Simulation summary

- otherwise H-covered Si(001)-2×1, with its top layer of Ge, reaction B(C2H5)2* → BH(C2H5)* + C2H4(g) (β-hydride elimination; the group's β H atom goes to the B atom that bore the alkyl) at the two atoms of one dimer (Ge-B(C2H5)2 and Ge-H), calculated in a cell of 2.36 square nanometers: r²SCAN+rVV10 newly formed H–B bond distance in the final state 1.20 Å